Relaxed structures from a DFT study of Zn on Al's site near the interface of amorphous Al2O3 on amorphous In3GaZn2O8

They can include metastable forms and reference structures, such as a clean host or a free molecule. Learned potentials proposed many of the starting structures, and made any amorphous part.

A periodic cell (Al51Ga10In30O158Zn21, charge +1), relaxed in r2SCAN:
270
Lattice="11 0 0 0 11 0 0 0 26.1985" pbc="T T T"
O 0.363 10.119 0.208
In 8.297 3.499 0.316
O 7.531 9.448 0.263
In 2.541 3.752 0.611
O 5.575 7.113 0.629
Zn 6.886 0.197 0.83
Zn 3.569 0.364 0.772
O 9.253 5.174 1.001
Ga 5.737 5.224 1.054
In 3.496 7.45 1.105
In 9.399 9.152 1.107
O 5.963 3.174 1.159
O 1.348 7.77 1.188
O 3.856 5.207 1.423
In 0.099 6.074 1.415
Zn 0.044 2.47 1.584
O 9.178 2.257 1.709
O 3.285 9.696 1.733
O 3.299 2.057 1.918
Zn 1.347 9.744 1.955
O 1.046 3.991 2.278
O 9.422 7.509 2.424
O 5.839 0.103 2.473
O 0.858 0.83 2.551
O 8.843 10.555 2.584
Zn 8.456 5.727 2.682
In 5.324 2.128 2.809
O 6.526 5.609 2.778
O 3.964 7.28 3.171
Zn 4.117 5.192 3.408
Ga 10.332 0.139 3.489
Ga 2.332 1.566 3.459
Zn 8.861 2.755 3.519
O 0.569 6.54 3.616
O 0.235 9.475 3.628
In 4.299 9.491 3.555
O 7.161 1.987 3.945
O 9.431 4.526 4.015
Ga 10.186 7.754 4.119
O 4.705 3.538 4.238
In 7.268 10.71 4.16
O 3.541 0.399 4.278
In 0.642 4.462 4.304
Zn 2.32 7.149 4.267
O 6.141 8.94 4.272
O 10.045 1.532 4.611
In 6.41 6.892 4.56
O 2.652 5.315 4.816
O 1.778 2.596 4.889
O 8.533 7.142 5.03
O 2.945 8.746 5.211
Zn 1.178 9.52 5.362
In 6.328 2.884 5.641
O 8.838 10.181 5.584
O 6.847 5.008 5.723
O 10.85 8.125 5.895
Zn 4.307 0.521 6.041
O 6.345 0.526 5.989
In 3.175 3.891 6.139
In 8.965 5.027 6.054
O 0.111 4.865 6.301
O 5.127 6.908 6.263
In 9.166 1.056 6.466
Zn 1.182 1.625 6.505
O 4.522 2.389 6.639
O 8.154 2.971 6.759
In 8.883 8.425 6.84
O 1.177 10.696 6.854
Zn 0.401 6.591 7.049
In 3.884 8.28 7.101
Zn 5.844 5.491 7.328
O 10.634 2.015 7.505
O 4.298 10.319 7.606
O 2.111 2.887 7.714
O 9.375 6.45 7.658
O 1.793 7.79 7.852
O 7.148 8.754 7.949
In 6.433 10.779 7.99
O 4.176 4.738 8.105
Ga 0.942 9.496 8.208
O 8.365 0.572 8.372
In 3.98 2.577 8.709
O 10.185 9.181 8.773
O 5.944 1.734 8.912
In 7.787 2.778 8.853
O 6.816 4.862 8.928
In 0.383 3.055 9.112
Zn 8.66 5.608 9.244
O 4.363 8.044 9.224
O 9.444 3.86 9.686
Zn 2.303 7.5 9.784
O 1.826 9.668 9.838
In 6.56 8.167 9.86
In 3.957 10.131 9.853
O 3.251 1.1 9.996
In 4.854 5.212 10.088
In 9.276 0.073 10.159
O 6.079 10.206 10.187
Ga 10.173 8.063 10.313
O 10.856 1.358 10.352
O 1.873 3.752 10.371
O 8.51 7.222 10.378
O 0.545 6.905 10.569
Zn 1.488 0.446 10.664
O 4.641 3.253 10.74
Zn 5.958 1.645 10.902
O 7.952 1.667 10.859
O 3.219 6.319 11.052
O 6.026 6.563 11.179
O 9.872 9.525 11.489
Ga 2.996 2.75 11.577
In 1.429 5.328 11.826
In 9.228 2.932 11.864
O 3.78 9.595 12.026
Zn 7.911 6.39 12.114
O 2.087 1.297 12.32
In 4.466 7.487 12.315
O 10.865 3.983 12.373
O 7.953 4.535 12.521
O 5.287 1.231 12.646
O 2.892 4.093 12.849
O 6.191 8.622 12.752
Zn 5.513 10.372 12.812
O 10 1.385 13.278
Ga 9.917 8.983 13.274
O 8.66 7.611 13.435
Ga 0.815 1.445 13.607
O 0.623 8.398 13.682
In 2.448 9.501 13.656
O 0.885 5.693 13.954
O 3.369 7.554 14
O 5.682 3.959 14.101
Al 10.943 4.245 14.102
Ga 5.877 2.099 14.169
Al 7.526 4.258 14.223
O 7.689 2.454 14.418
Zn 3.848 4.497 14.379
O 6.478 10.572 14.487
In 7.17 8.56 14.634
O 1.295 10.967 14.588
O 0.913 2.91 14.71
O 9.392 9.904 14.797
O 9.415 4.553 14.916
Al 0.732 7.109 14.907
In 9.095 1.079 15.188
O 7.26 5.733 15.317
O 3.05 9.405 15.714
O 5.094 1.691 15.782
O 10.184 7.271 15.811
O 4.039 5.792 15.894
Al 8.957 5.972 15.921
Al 3.623 7.655 15.864
O 5.609 7.719 15.933
O 1.889 6.892 16.188
Zn 6.062 0.113 16.323
O 2.958 3.567 16.268
Al 9.747 8.982 16.312
Al 1.808 10.54 16.291
Al 5.765 5.887 16.381
Al 1.197 2.665 16.473
O 8.073 8.448 16.634
O 10.371 2.092 16.653
Al 2.342 5.22 16.695
O 7.973 0.324 16.796
O 2.026 1.169 16.884
Al 4.498 2.902 16.921
O 0.267 9.727 16.947
O 0.608 4.321 17.063
O 5.725 4.197 17.184
Al 9.756 3.564 17.436
O 8.861 5.139 17.481
Al 6.528 8.3 17.521
O 5.464 9.777 17.498
O 8.016 2.862 17.838
O 3.786 7.742 17.856
O 6.602 6.423 17.964
Al 7.247 4.444 18.097
O 2.554 10.266 18.213
Al 7.92 1.19 18.328
O 4.199 2.046 18.419
O 2.515 5.309 18.449
Al 4.037 9.384 18.382
Al 2.533 1.151 18.701
Al 0.8 9.627 18.688
O 1.404 2.574 18.846
Al 2.672 6.96 18.964
Al 1.089 4.37 19.093
O 6.473 0.6 19.179
O 10.162 3.495 19.229
O 1.295 8.005 19.182
O 6.849 8.545 19.284
O 10.121 9.095 19.298
O 9.31 0.893 19.4
O 0.016 5.746 19.504
O 0.759 0.203 19.594
Al 10.867 1.851 19.574
Al 7.198 6.813 19.695
Al 5.065 1.548 19.921
O 7.482 4.749 19.861
Al 10.638 7.446 19.934
Al 9.408 5.036 20.027
O 8.906 6.806 20.077
O 4.507 9.355 20.168
Al 6.369 9.999 20.29
Al 9.452 10.359 20.291
O 3.36 0.883 20.371
O 3.416 6.79 20.547
O 5.88 2.852 20.933
O 1.829 4.314 20.896
O 5.908 6.402 20.871
O 7.947 10.217 21.11
O 0.407 1.907 21.313
Al 6.093 4.654 21.302
Al 4.803 7.778 21.304
O 5.545 0.371 21.401
Al 0.918 0.191 21.487
Al 3.778 10.502 21.49
Al 2.933 5.498 21.631
O 0.144 7.43 21.648
O 2.065 9.845 21.577
O 9.765 4.655 21.731
O 10.387 10.391 21.77
O 6.144 8.773 21.996
Al 1.377 3.094 22.091
O 4.344 4.572 22.2
Al 6.421 1.71 22.253
Al 1.7 8.166 22.416
Al 0.132 5.755 22.574
O 3.609 8.266 22.602
O 8.112 2.155 22.695
Al 7.55 9.507 22.67
O 7.149 4.787 22.814
O 1.903 6.32 22.797
Al 8.709 3.884 22.921
O 2.769 2.384 22.976
O 0.692 4.067 23.329
O 3.953 10.896 23.323
O 0.979 0.417 23.468
Al 4.12 3.395 23.511
O 8.98 8.859 23.495
Al 10.445 9.98 23.465
O 7.021 10.982 23.649
O 5.563 2.368 23.681
Al 2.623 0.86 23.893
O 0.741 8.799 23.888
O 10.087 5.953 23.977
O 5.003 6.397 24.088
Al 8.341 1.225 24.238
Al 6.549 5.713 24.232
Al 4.119 7.854 24.221
Al 5.368 10.737 24.381
Al 9.279 7.373 24.489
O 9.783 0.28 24.591
O 9.285 3.48 24.566
O 7.566 7.059 24.848
O 5.354 9.04 24.844
Al 10.983 4.048 24.923
O 3.99 3.384 25.29
Al 0.478 0.688 25.36
O 2.799 8.023 25.362
O 2.307 0.732 25.579
Al 5.661 2.575 25.601
O 6.569 4.552 25.571
O 7.425 1.746 25.663
Al 1.012 8.436 25.654
O 5.157 0.736 25.841
O 0.37 2.434 25.822
Al 6.541 8.158 25.83
O 10.245 7.827 25.886
O 1.033 5.022 25.986

A periodic cell (Al51Ga10In30O158Zn21, charge +1), relaxed in r2SCAN:
270
Lattice="11 0 0 0 11 0 0 0 26.1985" pbc="T T T"
O 0.331 10.061 0.202
O 7.535 9.464 0.253
In 8.269 3.512 0.358
In 2.558 3.753 0.624
O 5.559 7.149 0.637
Zn 6.904 0.223 0.802
Zn 3.585 0.344 0.759
O 9.216 5.186 1.015
Ga 5.738 5.258 1.039
In 3.478 7.454 1.101
In 9.395 9.105 1.074
O 5.97 3.197 1.15
O 1.32 7.73 1.163
O 3.857 5.216 1.42
In 0.083 6.034 1.393
Zn 0.056 2.434 1.6
O 9.188 2.249 1.712
O 3.273 9.681 1.738
O 3.299 2.038 1.92
Zn 1.335 9.703 1.951
O 1.039 3.994 2.26
O 9.433 7.501 2.426
O 5.851 0.108 2.453
O 0.866 0.805 2.554
O 8.86 10.511 2.59
Zn 8.454 5.727 2.713
In 5.341 2.129 2.794
O 6.515 5.622 2.777
O 3.943 7.277 3.171
Zn 4.14 5.189 3.41
Ga 10.342 0.108 3.491
Ga 2.343 1.536 3.47
Zn 8.876 2.728 3.532
O 0.565 6.528 3.624
O 0.258 9.453 3.648
In 4.288 9.464 3.565
O 7.166 1.97 3.951
O 9.436 4.506 4.021
Ga 10.192 7.75 4.132
O 4.712 3.522 4.234
In 7.276 10.701 4.157
O 3.531 0.36 4.297
In 0.648 4.455 4.304
Zn 2.311 7.135 4.279
O 6.142 8.935 4.263
O 10.045 1.491 4.624
In 6.424 6.89 4.568
O 2.663 5.298 4.808
O 1.774 2.576 4.893
O 8.538 7.133 5.041
O 2.949 8.71 5.252
Zn 1.19 9.504 5.393
O 8.816 10.156 5.622
In 6.33 2.857 5.652
O 6.854 4.985 5.714
O 10.844 8.119 5.921
O 6.356 0.51 6.012
Zn 4.324 0.481 6.052
In 3.173 3.876 6.138
In 8.97 5.007 6.063
O 0.115 4.86 6.303
O 5.178 6.915 6.288
In 9.176 1.033 6.49
Zn 1.18 1.625 6.537
O 4.508 2.359 6.632
O 8.162 2.953 6.766
In 8.867 8.41 6.885
O 1.161 10.687 6.882
Zn 0.396 6.582 7.062
In 3.889 8.23 7.142
Zn 5.877 5.477 7.333
O 10.628 2.023 7.535
O 4.33 10.271 7.614
O 2.104 2.908 7.738
O 9.364 6.432 7.675
O 1.786 7.77 7.899
In 6.446 10.77 8.028
O 4.177 4.734 8.069
O 7.189 8.767 8.098
Ga 0.917 9.48 8.231
O 8.377 0.571 8.409
In 3.99 2.559 8.699
O 10.167 9.154 8.81
O 5.963 1.745 8.918
In 7.821 2.779 8.869
O 6.814 4.834 8.931
In 0.383 3.083 9.135
Zn 8.633 5.61 9.264
O 4.399 7.999 9.266
O 9.452 3.878 9.736
Zn 2.236 7.51 9.849
In 3.926 10.094 9.833
O 3.238 1.054 9.905
O 1.789 9.658 9.864
In 4.775 5.26 10.048
In 6.579 8.184 10.034
In 9.287 0.081 10.201
O 6.032 10.241 10.286
O 10.86 1.381 10.394
O 1.8 3.836 10.444
Ga 10.127 8.057 10.366
O 8.492 7.168 10.462
Zn 1.517 0.492 10.653
O 4.581 3.287 10.714
O 0.505 6.925 10.677
Zn 5.963 1.74 10.899
O 7.97 1.691 10.889
O 3.169 6.34 11.088
O 6.014 6.446 11.232
O 9.822 9.515 11.534
Ga 2.964 2.879 11.614
In 9.284 2.902 11.922
In 1.365 5.391 11.978
O 3.736 9.544 11.981
Zn 7.898 6.277 12.202
O 2.139 1.368 12.299
In 4.482 7.468 12.321
O 10.871 3.983 12.531
O 6.267 8.622 12.547
O 5.33 1.262 12.615
Zn 5.56 10.385 12.558
O 8.068 4.471 12.757
O 2.92 4.198 12.904
O 10.066 1.368 13.317
Ga 9.881 8.937 13.319
O 8.624 7.565 13.479
Ga 0.882 1.481 13.607
In 2.399 9.449 13.582
O 0.576 8.379 13.769
O 3.384 7.592 13.998
O 0.75 5.719 14.123
Ga 5.947 1.961 14.215
O 5.784 3.858 14.258
Al 10.923 4.201 14.29
Zn 3.939 4.383 14.437
O 6.166 10.5 14.443
O 7.724 2.29 14.542
Al 7.667 4.148 14.472
In 7.133 8.634 14.544
O 1.331 10.95 14.536
O 1.019 2.891 14.755
O 9.219 9.886 14.756
Al 0.595 7.15 15.083
In 9.236 1.065 15.271
O 9.438 4.177 15.266
O 7.323 5.707 15.431
O 4.964 1.622 15.727
O 3.204 9.534 15.669
Al 3.654 7.657 15.835
O 4.059 5.802 15.885
O 5.59 7.75 15.857
Zn 4.875 10.716 15.886
O 10.142 7.405 16.037
O 1.932 6.98 16.198
Al 1.814 10.567 16.246
O 3.018 3.595 16.288
Al 5.77 5.852 16.395
Al 8.668 6.481 16.391
Al 1.305 2.665 16.542
Al 9.544 9.335 16.502
O 8.011 8.256 16.639
O 10.525 2.046 16.718
Al 2.363 5.259 16.656
O 2.184 1.16 16.829
Al 4.521 2.853 16.915
O 0.305 9.803 16.892
O 0.662 4.386 16.956
O 8.61 10.897 16.994
Al 9.803 3.662 17.121
O 5.749 4.15 17.196
Al 6.412 8.329 17.492
O 5.42 9.833 17.482
O 8.06 2.705 17.627
O 8.811 5.165 17.62
O 6.53 6.494 17.924
O 3.818 7.757 17.852
Al 7.278 4.219 18.098
Al 8.033 1.037 18.238
O 2.583 10.257 18.194
O 4.249 2.022 18.419
O 2.518 5.332 18.416
Al 4.044 9.378 18.443
Al 0.817 9.657 18.626
Al 2.575 1.143 18.688
O 1.456 2.602 18.707
Al 2.664 6.977 18.939
O 10.207 3.532 19.046
Al 1.069 4.393 19.017
O 6.549 0.58 19.132
O 1.295 8.042 19.149
O 6.807 8.569 19.245
O 10.106 9.14 19.205
Al 10.873 1.89 19.445
O 0.028 5.794 19.42
O 0.796 0.241 19.511
O 9.323 0.948 19.463
Al 7.153 6.818 19.631
O 7.44 4.694 19.813
Al 9.398 5.039 19.834
Al 5.131 1.541 19.906
O 8.878 6.815 19.941
Al 10.615 7.477 19.854
O 4.516 9.359 20.191
Al 6.396 10.023 20.258
Al 9.46 10.383 20.266
O 3.379 0.898 20.361
O 3.401 6.813 20.531
O 1.808 4.326 20.849
O 5.905 6.404 20.843
O 5.885 2.847 20.943
O 7.966 10.183 21.086
O 0.442 1.929 21.207
Al 6.107 4.649 21.281
Al 4.807 7.781 21.316
Al 0.939 0.217 21.409
O 5.583 0.379 21.358
O 2.078 9.863 21.542
Al 3.795 10.528 21.473
O 9.775 4.657 21.556
Al 2.907 5.508 21.596
O 0.098 7.468 21.581
O 10.424 10.392 21.715
Al 1.353 3.112 22.046
O 6.136 8.774 22.031
O 4.323 4.595 22.186
Al 6.476 1.71 22.273
Al 1.676 8.182 22.37
Al 0.043 5.759 22.459
O 3.577 8.249 22.599
O 8.141 2.276 22.673
O 1.813 6.313 22.733
Al 7.532 9.561 22.669
O 7.147 4.846 22.8
Al 8.784 4.07 22.921
O 2.732 2.422 22.985
O 0.589 4.053 23.282
O 3.97 10.933 23.284
O 0.978 0.433 23.424
Al 10.438 10.011 23.417
Al 4.113 3.411 23.493
O 8.967 8.905 23.481
O 7.018 0.079 23.588
O 5.559 2.395 23.672
O 9.787 5.901 23.728
Al 2.618 0.864 23.86
O 0.722 8.806 23.852
O 4.969 6.418 24.107
Al 8.469 1.444 24.236
Al 6.525 5.748 24.216
Al 4.106 7.889 24.218
Al 9.218 7.378 24.412
Al 5.387 10.79 24.352
O 9.799 0.314 24.564
O 9.309 3.375 24.574
O 7.52 7.105 24.838
O 5.333 9.09 24.842
Al 0.041 3.85 24.923
Al 0.499 0.609 25.346
O 3.98 3.39 25.283
O 2.777 8.019 25.353
O 2.322 0.617 25.543
Al 5.663 2.593 25.58
O 6.568 4.587 25.562
Al 0.987 8.399 25.617
O 7.432 1.779 25.654
O 5.164 0.762 25.832
O 0.429 2.336 25.842
O 10.236 7.746 25.807
Al 6.513 8.196 25.826
O 0.988 4.949 25.943

A periodic cell (Al51Ga10In30O158Zn21, charge -1), relaxed in r2SCAN:
270
Lattice="11 0 0 0 11 0 0 0 26.1985" pbc="T T T"
O 7.542 9.469 0.249
O 0.333 10.066 0.212
In 8.254 3.514 0.38
In 2.556 3.741 0.642
O 5.554 7.161 0.647
Zn 6.929 0.23 0.812
Zn 3.597 0.332 0.769
O 9.222 5.178 1.023
O 5.97 3.187 1.149
Ga 5.736 5.266 1.05
In 3.47 7.451 1.107
In 9.397 9.104 1.083
O 1.313 7.731 1.163
O 3.855 5.214 1.419
In 0.086 6.028 1.415
Zn 0.047 2.411 1.624
O 9.178 2.24 1.713
O 3.271 9.672 1.744
O 3.29 2.028 1.913
Zn 1.336 9.713 1.963
O 1.039 3.97 2.267
O 5.851 0.103 2.434
O 9.442 7.489 2.414
O 0.862 0.788 2.573
O 8.855 10.512 2.582
Zn 8.458 5.717 2.73
In 5.335 2.114 2.792
O 6.523 5.623 2.765
O 3.929 7.261 3.17
Zn 4.133 5.183 3.425
Ga 10.326 0.087 3.52
Ga 2.342 1.54 3.478
Zn 8.865 2.719 3.54
O 0.569 6.505 3.612
O 0.246 9.435 3.64
In 4.281 9.451 3.577
O 7.157 1.96 3.947
O 9.439 4.494 4.025
Ga 10.193 7.727 4.127
O 4.714 3.515 4.199
O 6.153 8.92 4.215
In 7.267 10.697 4.163
O 3.549 0.367 4.28
In 0.648 4.431 4.312
Zn 2.308 7.117 4.298
O 10.032 1.493 4.618
In 6.425 6.883 4.583
O 2.66 5.282 4.82
O 1.766 2.576 4.89
O 8.544 7.125 5.019
O 2.939 8.716 5.228
Zn 1.175 9.49 5.392
In 6.304 2.873 5.635
O 8.841 10.158 5.593
O 6.857 4.989 5.685
O 10.849 8.088 5.902
O 6.341 0.488 5.995
Zn 4.309 0.496 6.056
In 8.965 4.968 6.082
In 3.123 3.901 6.218
O 0.123 4.852 6.3
O 5.142 6.912 6.259
In 9.165 1.034 6.502
Zn 1.164 1.603 6.535
O 4.498 2.374 6.612
O 8.116 2.939 6.757
In 8.886 8.398 6.867
O 1.14 10.667 6.874
Zn 0.387 6.565 7.083
In 3.883 8.242 7.13
Zn 5.866 5.476 7.322
O 10.595 2.061 7.493
O 4.299 10.285 7.607
O 9.361 6.403 7.668
O 2.11 2.839 7.752
O 1.784 7.756 7.873
O 7.152 8.72 7.976
In 6.436 10.748 8.012
O 4.157 4.723 8.057
Ga 0.919 9.466 8.225
O 8.366 0.544 8.415
In 3.985 2.53 8.703
O 10.166 9.115 8.77
O 5.948 1.71 8.914
In 7.781 2.776 8.869
O 6.82 4.82 8.913
In 0.359 3.013 9.134
O 4.376 8.006 9.228
Zn 8.631 5.589 9.282
O 9.428 3.846 9.748
Zn 2.243 7.511 9.839
O 1.806 9.626 9.845
In 6.549 8.138 9.909
In 3.953 10.085 9.87
O 3.254 1.043 9.97
In 4.764 5.229 10.036
In 9.234 0.089 10.239
O 6.083 10.184 10.19
O 10.867 1.297 10.341
Ga 10.132 8.046 10.338
O 1.799 3.752 10.418
O 8.479 7.196 10.419
O 0.492 6.886 10.616
Zn 1.509 0.426 10.67
O 4.588 3.268 10.688
Zn 5.929 1.666 10.911
O 7.938 1.695 10.906
O 3.169 6.326 11.064
O 5.989 6.474 11.148
O 9.838 9.504 11.519
Ga 2.988 2.782 11.595
In 1.389 5.32 11.88
In 9.176 2.97 11.956
O 3.734 9.515 11.988
Zn 7.827 6.449 12.191
O 2.086 1.315 12.31
In 4.482 7.455 12.327
O 10.805 4.012 12.498
O 5.232 1.246 12.617
O 7.97 4.598 12.671
O 6.247 8.535 12.677
Zn 5.556 10.353 12.705
O 2.887 4.12 12.852
O 10.012 1.383 13.298
Ga 9.93 8.951 13.309
O 8.688 7.583 13.528
Ga 0.83 1.451 13.613
In 2.476 9.485 13.648
O 0.641 8.386 13.71
O 0.892 5.691 14.029
O 3.384 7.547 14.015
Ga 5.896 1.941 14.182
O 5.619 3.845 14.152
Al 10.966 4.239 14.229
Al 7.368 4.21 14.274
O 7.706 2.442 14.42
Zn 3.811 4.414 14.421
O 6.504 10.642 14.467
In 7.144 8.65 14.59
O 1.33 10.963 14.574
O 0.97 2.891 14.739
O 9.42 9.911 14.81
Al 0.747 7.12 14.961
In 9.119 1.071 15.217
O 9.559 4.475 15.283
O 7.275 5.65 15.388
O 3.075 9.405 15.724
O 5.139 1.669 15.839
O 4.049 5.791 15.902
O 10.216 7.292 15.877
Al 3.644 7.656 15.862
O 5.624 7.715 15.922
Al 8.945 6.034 16.015
O 1.919 6.913 16.228
Zn 6.13 0.089 16.34
O 3.001 3.565 16.282
Al 9.744 9.008 16.334
Al 1.834 10.543 16.272
Al 5.758 5.893 16.41
Al 1.242 2.655 16.51
O 8.081 8.395 16.613
O 10.432 2.082 16.686
Al 2.382 5.229 16.705
O 8.072 0.279 16.847
O 2.087 1.16 16.878
Al 4.537 2.894 16.934
O 0.292 9.747 16.938
O 0.68 4.349 17.045
Al 9.784 3.659 17.246
O 5.719 4.213 17.23
Al 6.537 8.3 17.514
O 5.492 9.775 17.527
O 8.873 5.235 17.617
O 8.043 2.904 17.735
O 3.809 7.74 17.874
O 6.58 6.449 17.981
Al 7.257 4.455 18.106
O 2.58 10.274 18.234
Al 7.965 1.245 18.297
O 4.215 2.069 18.445
Al 4.053 9.384 18.376
O 2.548 5.316 18.463
Al 2.564 1.161 18.697
Al 0.819 9.649 18.672
O 1.442 2.593 18.806
Al 1.081 4.392 19.048
Al 2.672 6.972 18.969
O 10.202 3.533 19.117
O 6.505 0.667 19.157
O 1.309 8.038 19.188
O 6.87 8.566 19.285
O 10.124 9.126 19.27
O 9.316 0.948 19.412
Al 10.875 1.894 19.505
O 0.046 5.795 19.453
O 0.763 0.23 19.561
Al 7.2 6.834 19.699
Al 5.087 1.589 19.938
O 7.465 4.755 19.866
Al 9.425 5.058 19.895
Al 10.637 7.473 19.915
O 8.91 6.823 20.052
O 4.525 9.376 20.171
Al 6.382 10.056 20.224
Al 9.456 10.396 20.261
O 3.359 0.918 20.387
O 3.403 6.818 20.567
O 1.816 4.34 20.902
O 5.909 6.429 20.879
O 5.884 2.876 20.97
O 7.946 10.239 21.076
O 0.42 1.93 21.265
Al 6.12 4.675 21.306
Al 4.808 7.807 21.314
Al 0.926 0.216 21.442
O 5.567 0.399 21.372
Al 3.79 10.531 21.471
O 9.81 4.649 21.603
Al 2.915 5.523 21.646
O 0.123 7.469 21.632
O 2.071 9.867 21.563
O 10.39 10.424 21.741
O 6.131 8.793 22.049
Al 1.35 3.119 22.078
O 4.336 4.608 22.219
Al 6.478 1.72 22.283
Al 1.679 8.175 22.393
Al 0.076 5.774 22.499
O 3.585 8.272 22.608
O 8.143 2.294 22.687
Al 7.531 9.587 22.653
O 7.158 4.864 22.827
O 1.847 6.317 22.809
O 2.738 2.422 23.002
Al 8.799 4.096 22.955
O 0.606 4.054 23.328
O 3.969 10.933 23.292
O 0.979 0.436 23.447
Al 10.426 10.009 23.432
Al 4.115 3.414 23.509
O 8.953 8.911 23.478
O 7.02 0.093 23.589
O 5.563 2.4 23.686
O 9.789 5.9 23.754
Al 2.623 0.863 23.873
O 0.721 8.822 23.871
O 4.966 6.429 24.134
Al 8.477 1.46 24.246
Al 6.521 5.76 24.236
Al 4.104 7.901 24.226
Al 9.212 7.386 24.415
Al 5.39 10.793 24.351
O 9.797 0.318 24.579
O 9.312 3.372 24.597
O 7.519 7.113 24.852
O 5.332 9.099 24.852
Al 0.042 3.849 24.957
O 3.98 3.388 25.296
Al 0.504 0.607 25.356
O 2.777 8.036 25.362
O 2.328 0.616 25.555
Al 5.658 2.583 25.591
O 6.569 4.601 25.579
Al 0.985 8.407 25.628
O 7.432 1.78 25.659
O 5.163 0.76 25.831
O 10.229 7.762 25.804
Al 6.51 8.205 25.836
O 0.434 2.331 25.863
O 0.991 4.951 25.968
